Computed values

The Ca_Zr-C_O complex in monoclinic ZrO2 (charge -1, spin 1/2, on the O site with 3 Zr at a mean 2.09 Å, about C1 symmetry, nucleus: O with 1 C at 1.44 Å and 3 Zr at 2.22 to 2.25 Å, 1.44 Å from the atom with the most spin) was studied in HSE06, where its ¹⁷O principal hyperfine coupling constant (smallest in magnitude) equals 1.23 MHz, its intermediate-magnitude principal value of the ¹⁷O hyperfine tensor equals 3.10 MHz, its oxygen-17 hyperfine interaction tensor eigenvalue farthest from zero equals -34.4 MHz and its core contribution to the ¹⁷O Fermi contact term equals 8.86 MHz.
Within HSE06, the Zr_Hf-Ti_Hf complex in monoclinic HfO2 (charge -1, spin 1/2, about C1 symmetry, nucleus: O with 2 Hf at 2.03 to 2.04 Å and 1 Ti at 2.06 Å, 2.06 Å from the atom with the most spin) is found to have a ¹⁷O principal hyperfine coupling constant (smallest in magnitude) of 0.81 MHz, an intermediate-magnitude principal value of the ¹⁷O hyperfine tensor of 3.61 MHz, an oxygen-17 hyperfine interaction tensor eigenvalue farthest from zero of 4.16 MHz and a core contribution to the ¹⁷O Fermi contact term of -1.05 MHz.
Ca on Y's site next to Hf on Y's site in cubic Y2O3 (Ia-3) (charge +1, spin 1/2, on the Y site with 6 O at a mean 2.28 Å and the Y site with 6 O at a mean 2.28 Å, about C1 symmetry, nucleus: O with 4 Y at 2.26 to 2.35 Å, 2.83 Å from the atom with the most spin) was studied in HSE06, where its ¹⁷O principal hyperfine coupling constant (smallest in magnitude) equals 3.21 MHz, its intermediate-magnitude principal value of the ¹⁷O hyperfine tensor equals 3.30 MHz, its oxygen-17 hyperfine interaction tensor eigenvalue farthest from zero equals -32.2 MHz and its core contribution to the ¹⁷O Fermi contact term equals 10.1 MHz.
Within HSE06, the V_O-Ga_Hf complex in HfZrO4 (Pc, monoclinic) (polar orthorhombic phase, Hf and Zr in alternate (001) planes, charge 0, spin 1/2, on the O site with 2 Hf and 1 Zr at a mean 2.11 Å, about C1 symmetry, nucleus: O with 1 Ga at 1.99 Å and 2 Zr at 2.01 to 2.13 Å, 1.99 Å from the atom with the most spin) (remark: this charge is never the stable one) is found to have a ¹⁷O principal hyperfine coupling constant (smallest in magnitude) of -23.1 MHz, an intermediate-magnitude principal value of the ¹⁷O hyperfine tensor of -23.2 MHz, an oxygen-17 hyperfine interaction tensor eigenvalue farthest from zero of -41.6 MHz and a core contribution to the ¹⁷O Fermi contact term of 4.61 MHz.
Within HSE06, the V_O-N_O complex in theta-Al2O3 (charge 0, spin 1/2, on the O site with 3 Al at a mean 1.83 Å and the O site with 4 Al at a mean 1.93 Å, about Cs symmetry, nucleus: O with 3 Al at 1.76 to 1.89 Å, 3.43 Å from the atom with the most spin, mean of 2 alike) (remark: this charge is never the stable one) is found to have a ¹⁷O principal hyperfine coupling constant (smallest in magnitude) of -8.92 MHz, an intermediate-magnitude principal value of the ¹⁷O hyperfine tensor of -8.98 MHz, an oxygen-17 hyperfine interaction tensor eigenvalue farthest from zero of -15.1 MHz and a core contribution to the ¹⁷O Fermi contact term of 1.32 MHz.
The Li_Ga-Fe_Ga complex in β-Ga2O3 (C2/m, monoclinic) (charge +1, spin 3, on the Ga site with 4 O at a mean 1.84 Å and the Ga site with 6 O at a mean 2.00 Å, about C1 symmetry, nucleus: O with 2 Ga at 1.82 to 1.96 Å and 1 Fe at 1.97 Å, 1.97 Å from the atom with the most spin) was studied in HSE06, where its ¹⁷O principal hyperfine coupling constant (smallest in magnitude) equals -9.02 MHz, its intermediate-magnitude principal value of the ¹⁷O hyperfine tensor equals -11.7 MHz, its oxygen-17 hyperfine interaction tensor eigenvalue farthest from zero equals -16.4 MHz and its core contribution to the ¹⁷O Fermi contact term equals 3.17 MHz.
Within HSE06, the point defect Co_Hf in hafnon (HfSiO4) (charge 0, spin 5/2, about Cs symmetry, nucleus: O with 1 Si at 1.63 Å, 1 Co at 1.98 Å and 1 Hf at 2.23 Å, 1.98 Å from the atom with the most spin) is found to have a ¹⁷O principal hyperfine coupling constant (smallest in magnitude) of -11.1 MHz, an intermediate-magnitude principal value of the ¹⁷O hyperfine tensor of -15.2 MHz, an oxygen-17 hyperfine interaction tensor eigenvalue farthest from zero of -20.1 MHz and a core contribution to the ¹⁷O Fermi contact term of 2.83 MHz.
The Si_Ge-N_O complex in rutile GeO2 (P42/mnm, tetragonal) (charge 0, spin 1/2, about C2v symmetry, nucleus: O with 1 Si at 1.80 Å and 2 Ge at 1.89 to 1.93 Å, 2.58 Å from the atom with the most spin, mean of 4 alike) was studied in HSE06, where its ¹⁷O principal hyperfine coupling constant (smallest in magnitude) equals -0.49 MHz, its intermediate-magnitude principal value of the ¹⁷O hyperfine tensor equals -0.65 MHz, its oxygen-17 hyperfine interaction tensor eigenvalue farthest from zero equals -9.96 MHz and its core contribution to the ¹⁷O Fermi contact term equals 2.22 MHz.